[HSE] YIr2Ga2 in I4/mmm: DOS near E_F (about ±0.2 eV) = 0.343 states/eV per atom
[rSCAN] MoRu2Si in P4/mmm: DOS near E_F (about ±0.2 eV) = 0.543 states/eV per atom, avg. Fermi velocity v_F = 5.534 10⁵ m/s
[DFT-LDA] PtAl7 in P2/m: DOS near E_F (about ±0.2 eV) = 0.364 states/eV per atom
[DFT-LDA] MgCu2ZnGa2 in P-3m1, on the lattice of MgIr2ZnGa2: DOS near E_F (about ±0.2 eV) = 0.269 states/eV per atom
[r2SCAN+rVV10] germanium diselenide in P6_3mc, -1.5% biaxial strain in the (0001) plane: DOS near E_F (about ±0.2 eV) = 0.190 states/eV per atom, energy relative to the unstrained structure = 5.590 meV atom⁻¹, mean in-plane normal stress in the tension-positive convention = -2.642 GPa
[HISS] Fe7Pd in R-3m: DOS near E_F (about ±0.2 eV) = 0.250 states/eV per atom, spin polarisation near the Fermi level = -12.86 %, maximum site-projected spin moment = 3.421 Bohr magnetons
[optB86b-vdW] ScNi2Al in P4/mmm: DOS near E_F (about ±0.2 eV) = 0.641 states/eV per atom, avg. Fermi velocity v_F = 4.428 10⁵ m/s
[r²SCAN] vanadium monoboride in Pnma: DOS near E_F (about ±0.2 eV) = 0.261 states/eV per atom, ΔE relative to Cmcm = 8.88 meV atom⁻¹
[r2SCAN+D3(BJ)-ATM] RuCu3 in I4/mmm: DOS near E_F (about ±0.2 eV) = 1.119 states/eV per atom, avg. Fermi velocity v_F = 1.700 10⁵ m/s
[GGA-PBEsol] Ti2WRh3 in P4/mmm: DOS near E_F (about ±0.2 eV) = 0.890 states/eV per atom, G_Hill = 82.46 GPa, Young's modulus (Voigt–Reuss–Hill average) = 222.3 GPa, C11 = 400.5 GPa, C12 = 134.6 GPa, C13 = 191.9 GPa
[GGA-PBEsol] TiNbAlC in P-3m1: DOS near E_F (about ±0.2 eV) = 0.302 states/eV per atom
[DFT-LDA] W4NiGaC2 in P-6m2, on the lattice of V4NiGaC2: DOS near E_F (about ±0.2 eV) = 0.716 states/eV per atom
[HSE] ZrPtGa in P6_3/mmc: DOS near E_F (about ±0.2 eV) = 0.497 states/eV per atom
[r²SCAN] Si3C in R3m (remark: doubtful: the k-mesh, or the interpolation on it, may be too coarse): DOS near E_F (about ±0.2 eV) = 0.157 states/eV per atom, avg. Fermi velocity v_F = 6.329 10⁵ m/s, polarization-averaged intraband plasma energy = 3.457 eV, Drude plasma frequency for light polarized in the basal plane = 3.722 eV, intraband plasma energy for polarisation parallel to the c axis = 2.854 eV, directionally averaged resistivity–mean free path product = 27.90 10⁻¹⁶ Ω m²
[LDA (VWN)] B2 W0.5Mo0.5: DOS near E_F (about ±0.2 eV) = 0.532 states/eV per atom, avg. Fermi velocity v_F = 6.346 10⁵ m/s
[MS1] TiTaAl2 in Cmmm: DOS near E_F (about ±0.2 eV) = 0.578 states/eV per atom, avg. Fermi velocity v_F = 4.562 10⁵ m/s
[r2SCAN+SOC] CaCu2Al3 in P6/mmm: DOS near E_F (about ±0.2 eV) = 0.253 states/eV per atom
[MS0] Mg2YPt2 in I4/mmm: DOS near E_F (about ±0.2 eV) = 0.476 states/eV per atom
[SOGGA] CrNi5 in Cmmm: DOS near E_F (about ±0.2 eV) = 1.469 states/eV per atom, spin polarisation near the Fermi level = 19.50 %, maximum site-projected spin moment = 1.207 Bohr magnetons
[GGA-PBEsol] Ag2In in Fd-3m: DOS near E_F (about ±0.2 eV) = 0.338 states/eV per atom
[WC] YZn3Ru2 in Cmmm: DOS near E_F (about ±0.2 eV) = 0.690 states/eV per atom
[HSE] Sc2ZrAg3 in P4/mmm: DOS near E_F (about ±0.2 eV) = 0.710 states/eV per atom
[r2SCAN+rVV10] Cd2Pb2BiAs3 in C2, on the lattice of Cd2Sn2BiAs3: DOS near E_F (about ±0.2 eV) = 0.056 states/eV per atom
[WC] Cr4N in Cmmm: DOS near E_F (about ±0.2 eV) = 1.112 states/eV per atom